Q: What does LAK on r²SCAN geometries give for a Ga atom (bonded to 4 O; 3.76 Å from the defect) at an O vacancy holding two H (charge +2; as one H on metal and a hydroxyl; the missing O was bonded to 1 In and 3 Zn; nearest metals Zn at 1.9 Å, In at 1.9 Å, Zn at 2.0 Å, Zn at 3.1 Å and Zn at 3.2 Å) in underdense amorphous InGaZnO$_{4}$ of density 4.75 g/cm³ (remark: such values missed their lab check; a learned potential made the glass)?
A: The quadrupole coupling C_Q of ⁷¹Ga is -7.6 MHz.